Computed values

Within LAK on r²SCAN geometries, Pb-doped SnO2 (P42/mnm, 6.25% of Sn sites substituted, 1.7×10²¹ cm⁻³) (neutral dopants in a periodic supercell, undoped r2SCAN lattice parameters, without SOC) (remark: not checked against measurements) is found to have a free-carrier-to-dopant ratio n_free/N_dop (carriers in host bands) of 0.00. Within DD-PBE0 on r²SCAN+rVV10 geometries, a rutile TiO2/SiO2 (100) superlattice (2 and 1 cation planes in turn, stress-free, space group Pnnm) (remark: not checked against measurements) is found to have a computed E_gap of 3.20 eV. Within r²SCAN, an In atom (bonded to 5 O at 2.05 to 2.26 Å) in non-crystalline In–Ga–Zn oxide with [In]:[Ga]:[Zn] = 2:1:1 (melt-quench model no. 6, without defects) (remark: such values missed their lab check, which had only other elements; a learned potential made the glass) is found to have a ¹¹⁵In C_Q of -147 MHz and an electric field gradient asymmetry parameter of 0.11. Within r²SCAN+rVV10, P21/c-phase ZrO2 with 12.5% of cation sites Y, 6.25% of cation sites Ce and 3.12% of O sites vacant to compensate charge (0 GPa, Zr26Y4Ce2O62 quasirandom supercell, single configuration) (remark: not checked against measurements; the polar phase is strongly distorted) is found to have an energy referenced to the polar Pca21 structure of 9.2 meV per formula unit. Within transition-state theory on RPBE with r²SCAN+rVV10's prefactor, a single Au adatom at a close-packed step of Cu(100) (remark: the same calculation in r2SCAN+rVV10 missed its lab check on barriers) is found to have a hop-over (roll-over) step-descent rate per path at 25 °C of 740 s⁻¹, a hop-over (roll-over) step-descent rate per path at 100 °C of 59000 s⁻¹, a hop-over (roll-over) step-descent rate per path at 250 °C of 8.5e+06 s⁻¹ and a hop-over (roll-over) step-descent rate per path at 400 °C of 1.3e+08 s⁻¹. Within LAK on r²SCAN geometries, an O atom (bonded to 2 In, 1 Ga and 1 Zn; 2.33 Å from the defect) at an O vacancy (charge +2; the missing O was bonded to 2 In, 1 Ga and 1 Zn; nearest metals Zn at 2.0 Å, In at 2.2 Å, Ga at 2.3 Å, In at 2.6 Å and Zn at 3.1 Å) in non-crystalline In–Ga–Zn oxide with [In]:[Ga]:[Zn] = 4:2:3 (remark: such values missed their lab check; a learned potential made the glass) is found to have a ¹⁷O QCC (C_Q) of -2.87 MHz. The reaction O-H* + O-HfCl3* → (O)2HfCl2* + HCl (later ligand exchange; following O-H* + HfCl4 → O-HfCl3* + HCl; the grafted Hf is bonded to one O and one OH of the surface) on α-cristobalite SiO2(101) with 4.9 single silanols per nm² (1.63 nm² cell) was studied in r²SCAN+rVV10 (remark: this method missed its lab check on barriers), where its activation energy barrier (Ea) equals 0.69 eV, its Eb,rev referenced to the adsorbed products equals 0.12 eV and its overall barrier height, largest energy difference between any state and a later, higher one, counting desorption equals 0.78 eV. Within rev-vdW-DF2, acetone adsorbed on Mo(110), with half a layer of O in threefold hollows (2×1) (non-dissociative adsorption, θ = 0.89 nm⁻²) (remark: not checked against measurements) is found to have an adsorbate binding energy Eb (more negative = stronger binding) of -1.18 eV. Within PBEsol on HSE06 geometries, a missing O atom paired with Al substituting for Hf in m-HfO2 (q = 0, S = 1/2, 3-fold coordinated O site with a mean Hf–O distance of 2.08 Å, approximate C1 symmetry) is found to have a total net spin on aluminum atoms of 0.07 electrons, a total net spin on hafnium atoms of 0.57 electrons and a total net spin on oxygen atoms of 0.36 electrons. Within RPBE//rev-vdW-DF2, the reaction CH2CCH* → CH2CC* + H* on Al/Ir-terminated IrAl(110) (remark: not checked against measurements) is found to have a reaction energy at infinite separation of the adsorbed species of 0.61 eV. loss of one H atom from adsorbed Si3H8 to the surface, forming SiH3SiH2SiH2* and H*, on Si-terminated NiSi2(111) was studied in RPBE//rev-vdW-DF2, where its saddle-point energy with respect to the gaseous reactant equals 1.16 eV. An O atom (bonded to 2 In and 1 Zn; 3.75 Å from the defect) at interstitial H (charge -1; as a hydroxyl; nearest metals Ga at 2.5 Å, In at 2.5 Å, Ga at 2.6 Å, Ga at 3.0 Å and Ga at 3.0 Å) in non-crystalline In–Ga–Zn oxide with [In]:[Ga]:[Zn] = 2:3:1 was studied in HSE06 on r²SCAN geometries (remark: such values missed their lab check; a learned potential made the glass; it may ionize in a larger cell; metals trap two of the electrons, and in HSE06 such forms are almost never as stable as charge +1), where its ¹⁷O QCC (C_Q) equals 3.50 MHz.